r2SCAN run on InSnBi (I4mm, tetragonal), (100)-oriented surface, 5.4 Å film (remark: doubtful) finished: work function φ = 3.9 eV
HSE06 run on MgLaRhSi2 (I-4m2, tetragonal), (100)-oriented surface, 6.2 Å film finished: work function φ = 3.7 eV
r2SCAN run on YPdBi2 (P4/nmm, tetragonal), (100)-oriented surface, 9.2 Å film finished: work function φ = 3.9 eV
HISS+SOC run on CaRu2C2 (I4/mmm, tetragonal), (100)-oriented surface, 3.8 Å film (remark: doubtful) finished: work function φ = 4.2 eV
r2SCAN+SOC run on Mg4Pt3 (R-3m, rhombohedral), (0001)-oriented surface, 21.2 Å film finished: work function φ = 3.3 eV
r2SCAN+rVV10 run on Pt4Ag (C2/m, monoclinic), (001)-oriented surface, 17.9 Å film finished: work function φ = 5.8 eV
PBEsol run on Pd3In (P63/mmc), (0001) surface, 6.8 Å film finished: work function φ = 4.9 eV
PBEsol run on Mg2NiAg (P4/mmm), (110) surface, 19.5 Å film finished: work function φ = 4.0 eV
HSE06 run on PdAgZn2 (Fm-3m), (110) surface, 8.7 Å film finished: work function φ = 4.6 eV
r2SCAN run on Hf3Pd2In3 (P-62m, hexagonal), (10-10)-oriented surface, 12.9 Å film finished: work function φ = 4.2 eV
r2SCAN run on Ta3Mo4, (001)-oriented film, about 11 Å thick ({100} on the underlying cubic axes) finished: work function φ = 3.8 eV
PBEsol run on Zr6GaBi2 (P-62m, hexagonal), (10-10)-oriented surface, 13.3 Å film finished: work function φ = 3.7 eV